First-principles data

At the PBEsol level, orthorhombic Pb₂Hg₃S₂Te₃ [Imm2] (at 6 GPa) shows a V/N of 24.4 Å3/atom.
According to PET-OMat-S (machine-learned potential), orthorhombic Cu₅RuAl₆ [Cmmm] has a V/N of 13.3 Å3/atom.
According to r2SCAN+D4, monoclinic C₃H₃ClN₂O₃ [P2₁/m] has a calculated direct gap Eg,dir of 3.388 eV.
At the AM05 level, tetragonal TiRh₄Zn₂Ge [P4/mmm] (remark: doubtful: it includes the strain energy of another functional's geometry) shows a formation energy per atom of -0.68 eV per atom.
At the PBEsol level, monoclinic ordered Sn₀.₂₅Ge₀.₇₅O₂ [C2/m] (+1% uniaxial strain along [100]) shows a hole eff. mass (directional harmonic avg.) of 1.357 m_e, an elastic strain energy of 0.416 meV/atom and a uniaxial tensile stress (negative in compression) of 1.579 GPa.
At the AM05 level, rhombohedral Ba₂BiTaO₆ [R-3] (remark: doubtful: it includes the strain energy of another functional's geometry) shows an energy relative to the Fm-3m phase of -17.24 meV/atom.
At the PBEsol level, monoclinic MgLaIrGe₂ [C2] shows a V/N of 19.5 Å3/atom.
According to HSE06, HfTi2PdNi3P4 [Pm] has a V/N of 14.1 Å3/atom.
According to r²SCAN, monoclinic Mg₂Ni₂Si₃ [C2/m] has a lattice parameter a of 9.181 angstrom, a lattice parameter b of 3.770 angstrom, a unit cell dimension c of 6.288 angstrom, a density ρ of 4.280 g/cc, an avg. NN distance rNN of 2.375 angstrom and a conventional unit cell angle β of 116.8 degrees.
According to MACE-MPA-0 (machine-learned potential), rhombohedral Ba₂SrIn₃Sn₃H₃ [R3] has a V/N of 25.8 Å3/atom.
According to PBEsol, orthorhombic Ta₅NbMo₆ [Immm] (-4.5% biaxial strain in the (100) plane) has a DOS within ~0.4 eV of EF of 0.640 states/eV per atom, an elastic strain energy of 87.05 meV/atom and an avg. in-plane stress (+ = tension) of -20.63 GPa.
At the PET-OMat-S (machine-learned potential) level, monoclinic Ba₄Sr₃MgSi₄ [Pm] shows a V/N of 34.2 Å3/atom.